Simulation summary

## β-Si₃N₄ [P6₃/m], Nb_Si defect, +1 charge state, excluding phonon scattering by free carriers, isotropic average
HSE06 (partly with r2SCAN force constants) + T-matrix and Boltzmann transport results
remark: the same calculation in r2SCAN missed its lab check on dopants that give free carriers; the defect's scattering is probably a little low; may not be converged in the phonon mesh; this method makes the pure crystal's conductivity far too high; a defect's relative effect may be much too large
defect concentration for a 10% reduction in lattice thermal conductivity at room temperature: 3e+18 cm⁻³
defect concentration for a 50% reduction in lattice thermal conductivity at room temperature: 4.7e+19 cm⁻³